Calculated properties

According to GAM, TiV3C3 in R3m ((0001) plane strained biaxially by +3%, remaining dimensions unchanged) has a DOS within ~0.2 eV of EF of 0.743 states/eV per atom, an E(ε) − E(0) of 24.03 meV per atom and a mean in-plane normal stress in the tension-positive convention of 12.81 GPa.
At the r2SCAN meta-GGA level, Sc4ZrS in C2/c shows a ⟨d⟩ from the S site to its 6 NNs of 2.502 Å.
At the HSE06 hybrid DFT level, Pb3FeNb2O9 in P-3m1 (remark: doubtful: it includes the strain energy of another functional's geometry) shows an E_f of -1.91 eV per atom.
According to SevenNet-l3i5 (machine-learned potential), CrV2MoN4 in P3m1 (P3m1 ordering, 4% unlike pairs) has a Voigt–Reuss–Hill shear modulus of 128.7 GPa, a Young's modulus E in the Hill approximation of 337.1 GPa, an elastic stiffness coefficient c11 of 429.3 GPa, an elastic stiffness coefficient c12 of 184.9 GPa, an elastic stiffness coefficient c13 of 182.2 GPa and an elastic stiffness coefficient c33 of 783.5 GPa.
At the r2SCAN meta-GGA level, In4NP2As in Pmm2 shows a unit-cell parameter a of 4.041 Å, a b-axis lattice constant of 8.179 Å, a cell parameter along the c axis of 5.659 Å, a crystal density of 5.417 g/cm3 and a mean nearest-neighbor separation of 2.379 Å.
According to r2SCAN meta-GGA, HfCoSi in Pnma ((001) plane strained biaxially by +2.4%, remaining dimensions unchanged) has a DOS within ~0.4 eV of EF of 0.659 states/eV per atom, an E(ε) − E(0) of 20.82 meV per atom and a mean in-plane normal stress in the tension-positive convention of 9.383 GPa.
According to DFT (PBEsol), V3Cr3RhGa in R3 has a DOS within ~0.2 eV of EF of 1.483 states/eV per atom.
According to MACE-MPA-0 (machine-learned potential), RhPt6Ag3 in P3m1 has a volume of 16.1 Å³/atom.
According to MEAM (force field), Mn3Ni in Pm-3n (remark: without LO-TO splitting) has a highest-frequency Γ mode without LO–TO splitting of 298 cm-1.
According to GW (G0W0 from r2SCAN), SnSe2 (tin diselenide) in P21/c has a computed minimum direct band gap of 2.746 eV. When SnSe2 (phase not stated) is measured, the smallest direct gap is 1.97 eV (single crystal, 77 K, allowed direct transitions, n-type, optical absorption).
At the r2SCAN meta-GGA level, TlSbF6 (thallium hexafluoroantimonate) in R-3m (initially R-3m) shows a volume of 16.5 Å³/atom.
According to SevenNet-0 (machine-learned potential), WSn2 in Fddd has a Voigt–Reuss–Hill shear modulus of 29.89 GPa, a Young's modulus E in the Hill approximation of 82.97 GPa, a Poisson's ratio (Voigt–Reuss–Hill average) of 0.388, a longitudinal acoustic velocity (polycrystalline average) of 3.873 km/s, a polycrystalline transverse sound velocity of 1.657 km/s and a Debye characteristic temperature from elastic data of 200.8 K.
At the SevenNet-0 (machine-learned potential) level, LiOsCl6 in R-3 shows an E_f of -0.82 eV per atom.
At the r2SCAN meta-GGA level, NiB4 in R-3m ((0001)-plane biaxial strain: -0.8%) shows a unit-cell parameter a of 2.880 Å, a cell parameter along the c axis of 15.03 Å, a crystal density of 4.705 g/cm3, a mean nearest-neighbor separation of 1.756 Å, a distance from nickel to the closest atom in its first coordination shell of 2.082 Å and a longest Ni–X distance (X = first-shell neighbor) of 2.082 Å.
According to DFT (PBEsol), CsCdInCl6 in P312 has a lowest zone-centre optic mode frequency (negative when imaginary) of 45.03 cm-1, a direction-averaged optical dielectric constant of 2.792, an orientationally averaged refractive index in the long-wavelength limit of 1.671 and a refractive index difference ne − no of -0.105.
At the DFT (PBEsol) level, CuGaSi2O6 in R3 ((0001)-plane biaxial strain: +1%) shows an E(ε) − E(0) of 2.414 meV per atom and a mean in-plane normal stress in the tension-positive convention of 5.026 GPa.